DFT results

Pd3Sc2Y (P4/mmm), pressurized to 10 GPa by DFT-r2SCAN → (V − V_0)/V_0 -7.247 %
Pd2AuBi4 (R-3m), at 3 GPa by DFT-r2SCAN → (V − V_0)/V_0 -3.192 %
Al2AuSrGe (I4mm), pressurized to 1.5 GPa by DFT-r2SCAN → (V − V_0)/V_0 -1.855 %
V2Mo2C3 (R3m), pressurized to 8 GPa by DFT-r2SCAN → (V − V_0)/V_0 -2.550 %
TiVIr6 (P-6m2), at 10 GPa by DFT-r2SCAN → (V − V_0)/V_0 -2.800 %
Cu12NbTi2 (I4/m), pressurized to 10 GPa by DFT-r2SCAN → (V − V_0)/V_0 -5.259 %
GaNi2Pt (I-4m2), pressurized to 7.5 GPa by DFT-r2SCAN → (V − V_0)/V_0 -3.180 %
Al4In3P4As3 (R3m), pressurized to 3 GPa by DFT-HSE06 → (V − V_0)/V_0 -3.663 %
beta-GaS, pressurized to 4 GPa by HSE06+D3 → (V − V_0)/V_0 -9.731 %
C3I3N3 (R-3c), at 1.5 GPa by HSE06+D3 → (V − V_0)/V_0 -12.71 %
Bi3SbSeTe5 (R3m), pressurized to 0.5 GPa by HSE06+D3 → (V − V_0)/V_0 -1.753 %
PtSeO4 (Cmcm), at 7.5 GPa by DFT-HSE06 → (V − V_0)/V_0 -6.681 %
Al7Sb5As2 (R3m), at 3 GPa by DFT-HSE06 → (V − V_0)/V_0 -4.411 %
La2GeI2 (R-3m), pressurized to 2 GPa by rev-vdW-DF2 → (V − V_0)/V_0 -6.327 %
AlSrB2O6 (R-3), pressurized to 6 GPa by DFT-r2SCAN → (V − V_0)/V_0 -5.371 %
Re2Mo2S7Se (P3m1), pressurized to 2 GPa by r²SCAN+D3(BJ) → (V − V_0)/V_0 -3.598 %
hexagonal Cr2N, pressurized to 4 GPa by DFT-r2SCAN → (V − V_0)/V_0 -1.230 %
Ga2B2N3As (P3m1), pressurized to 2 GPa by r²SCAN+rVV10 → (V − V_0)/V_0 -5.124 %
C2H12B2N2 (P21/c), pressurized to 2 GPa by HSE06+D3 (remark: doubtful: two programs disagree under rVV10) → (V − V_0)/V_0 -9.416 %
Hf3MoN3 (R3m), at 3 GPa by DFT-r2SCAN → (V − V_0)/V_0 -1.327 %
MoW4Nb3 (I4/mmm), pressurized to 2.5 GPa by DFT-r2SCAN → (V − V_0)/V_0 -0.944 %
MgHg3CdTe5 (R3m), pressurized to 6 GPa by DFT-HSE06 → (V − V_0)/V_0 -10.88 %
MnNi5Cu2 (I4/mmm), at 8 GPa by DFT-PBEsol → (V − V_0)/V_0 -3.804 %
W2TaS2Se4 (P3m1), pressurized to 4 GPa by r²SCAN+D3(BJ) → (V − V_0)/V_0 -6.660 %
CrWO6 (P4/nmm), pressurized to 15 GPa by DFT-r2SCAN → (V − V_0)/V_0 -13.08 %
Sn5S2SeTe2 (R-3m), pressurized to 2 GPa by DFT-r2SCAN → (V − V_0)/V_0 -3.579 %
TiZr3S8 (R-3m), pressurized to 2 GPa by HSE06+D3 → (V − V_0)/V_0 -6.528 %
Al12NiCo3Ta8 (R-3m), pressurized to 10 GPa by DFT-r2SCAN → (V − V_0)/V_0 -4.741 %
La2MoO6 (I-42m), at 6 GPa by DFT-r2SCAN → (V − V_0)/V_0 -4.895 %
Pb2BiTaO6 (P4/mmm), at 2 GPa by DFT-r2SCAN → (V − V_0)/V_0 -1.540 %
AgI3 (R-3m), at 4.5 GPa by DFT-r2SCAN → (V − V_0)/V_0 -14.90 %
Pt3Pd2Cu (P-3m1), at 3 GPa by DFT-r2SCAN → (V − V_0)/V_0 -1.290 %